We ran r2SCAN+rVV10 in VASP on SiMe3(OH) adsorbed on hydroxylated monoclinic ZrO2(-111), with 4.5 bridging OH per nm² (molecular adsorption, coverage 0.75 nm⁻²) (remark: not checked against measurements; at best metastable, as a reacted form is lower in r2SCAN+rVV10; a bond of the surface opens) and found that its ΔE_ads (negative means binding) is -1.49 eV.

When an Ir atom occupying a Ga lattice site (Ir_Ga) in IGZO (InGaZnO₄) in No. 10 (Ga and Zn ordered in rows, charge +1, spin 1/2, about Cs symmetry, nucleus: Ir with 5 O at 1.89 to 2.06 Å, part of the defect and with the most spin) is calculated with PBEsol on HSE06 geometries, the Voronoi atomic spin population ρ is 0.581 electrons.

We ran LAK on As1 C1 V3 in No. 63 (structure optimized with r2SCAN, axes chosen so that b > c > a) and found that its areal ballistic conductance for transport normal to the (001) plane is 0.610 ×10¹⁵ S/m², its areal ballistic conductance for transport normal to the (100) plane is 0.624 ×10¹⁵ S/m², its areal ballistic conductance for transport normal to the (010) plane is 0.458 ×10¹⁵ S/m², its areal ballistic conductance for transport normal to the (110) plane is 0.612 ×10¹⁵ S/m², its areal ballistic conductance for transport normal to the (101) plane is 0.653 ×10¹⁵ S/m² and its areal ballistic conductance for transport normal to the (011) plane is 0.595 ×10¹⁵ S/m².

When gaseous AsCl3 (name: arsenic trichloride) is calculated with B2GP-PLYP-D3(BJ)//ωB97X-D3(BJ), the vertical ionization potential is 10.74 eV.

We ran PBEsol ΔSCF on r2SCAN+rVV10 geometries on a Zn atom (in C2H5Zn; bonded to C, and to 3 Mo of the surface) of reacted ZnEt2 (split into C2H5Zn (on Mo) and C2H5 (on Mo)) on (110) surface of molybdenum with a 2×1 superstructure of oxygen in threefold hollows at half-monolayer coverage (coverage = 0.89/nm2) (remark: its lab check passed, but had no case like this; its calibration, in a metal, may not carry over; other products may be lower) and found that its Zn 2p3/2 core-electron binding energy (CEBE) from EF on a scale anchored to one measured line is 1021.36 eV.

We ran DFT (r2SCAN) on N on O's site next to interstitial H in monoclinic HfO2 in P21/c (charge 0, at a 3-fold site of O, C1 symmetry, local vibrational mode: the highest of 2, mainly a stretch of N-H) and found that its H→D isotope shift of the defect's harmonic vibrational frequency is -918.6 1/cm, its harmonic frequency ratio r = ω(H)/ω(D) for deuterium substitution of the defect's hydrogen is 1.372 and its Δω_harm (¹⁴N → ¹⁵N at the defect N) is -6.8 1/cm.

When the reaction [C2H3O2]* + Ru(chd)(CO)3 → [C2H3O2]Ru(chd)(CO)2* + CO (Ru(chd)(CO)3 = tricarbonyl(1,3-cyclohexadiene)ruthenium) at a full inhibitor layer of acetic acid (bound by AcOH → C2H3O2* + ½ H2; 5.6 per nm²) on pristine TiN(100) (1.78 nm² periodic slab model) is calculated with rev-vdW-DF2//r2SCAN+rVV10 (remark: not checked against measurements; from a constrained structure, not a true saddle), the apparent barrier (transition state vs. separated reactants) is 3.98 eV.

We ran DFT-PBEsol on rutile TiO₂ with 2 Ti replaced by La and 2 O by F in a supercell of 8 formula units (most stable configuration found, fully relaxed cell, P1 symmetry, parent rutile axes a ≤ b, monodomain response at 0 K and fixed strain) (remark: the same calculation in r2SCAN+rVV10 missed its lab check; the rutile cell is partly reconstructed; undoped rutile TiO2 comes out much too soft) and found that its orientationally averaged static dielectric constant is 34.6, its static dielectric constant along a is 29.2, its b-axis static dielectric constant is 28.3 and its static k value in the c direction is 46.3.

We ran ωB97M-V//ωB97X-D3(BJ) on the gas-phase dissociative electron attachment e⁻ + RuMe4 → RuMe3⁻ + CH3 (remark: not checked against measurements) and found that its thermodynamic energy threshold E_thr at 0 K is 1.68 eV.

When gaseous BHI2 (name: diiodoborane) is calculated with B2GP-PLYP-D3(BJ)//ωB97X-D3(BJ), the vertical ionization potential is 9.49 eV.

When Ga-site Tc in wurtzite GaN (net spin 1 μB at charge +1 and 0 μB at charge 0) is calculated with r2SCAN + one-dimensional multiphonon theory with HSE06 coupling (remark: other routes probably dominate; depends on where the coupling is taken; such values missed their lab check badly, and real capture can be far faster), the direct MPE electron capture cross section at room temperature (initial charge +1) is 7.5e-17 cm².

When a Cl atom (in Cl3Si; bonded to Si, and to Rh of the surface; one of 2 alike) of reacted SiCl4 (split into Cl3Si (on Rh) and Cl (on Rh)) on bare (111)-oriented rhodium surface (coverage = 1.01/nm2) is calculated with r2SCAN on r2SCAN+rVV10 geometries (remark: other products may be lower), the ground-state Bader charge of Cl is -0.66 e, the net Bader charge of the core-ionized chlorine atom, core-hole charge included is -0.08 e and the number of electrons gained by the adsorbate on core-hole formation from Bader analysis, which overestimates the charge transfer is 0.71.

We ran hybrid DFT (HSE06) on interstitial Ag (Agᵢ) in quartz (silicon dioxide) in No. 154 (charge 0, spin 1/2, about C2 symmetry, nucleus: Si with 4 O at 1.63 to 1.71 Å and 1 Ag at 2.46 Å, 2.46 Å from the atom with the most spin) (remark: this charge is never the stable one; the isotropic part lacks core polarization) and found that its Fermi-contact hyperfine coupling a for silicon-29 is -212 MHz and its axial spin-dipolar term b of the ²⁹Si A-tensor (A∥ = a_iso + 2b) is -15.4 MHz.

When C at the Σ17 (410)[001] symmetric tilt grain boundary in fcc Cu (interstitial, 1.26 solute atoms/nm²) is calculated with DFT (r2SCAN), the closest C-Cu approach is 1.95 Å, the Bader charge of the C solute is -1.05 e and the normal expansion relative to the clean grain boundary is 0.04 Å.

We ran ωB97X-D3(BJ) on gaseous V(OiPr)⁻ (quartet, anion of: isopropoxovanadium) and found that its vanadium–oxygen distance is 1.874 Å.

When the gas-phase abstraction Ru(PhEt)(chd) + CH3 → Ru(cyclo[C(CH2CH2)CHCHCHCHCH])(chd) + CH4 (PhEt: ethylbenzene, chd: 1,3-cyclohexadiene) is calculated with r2SCAN-D4//ωB97X-D3(BJ) (remark: the same calculation in ωB97M-V missed its lab check on transition metals' reaction enthalpies), the molar reaction enthalpy ΔrH at T = 298 K is -17.5 kJ mol⁻¹.